formula	space group	functional	result
Zr3O	R-3c, No. 167	r2SCAN	average partial charge on zirconium by Bader partitioning 0.50 e; average partial charge on oxygen by Bader partitioning -1.50 e
Ba3Y3MgSe8	R-3m, No. 166	r2SCAN+rVV10	average partial charge on barium by Bader partitioning 1.36 e; average partial charge on yttrium by Bader partitioning 1.93 e; average partial charge on magnesium by Bader partitioning 1.69 e; average partial charge on selenium by Bader partitioning -1.45 e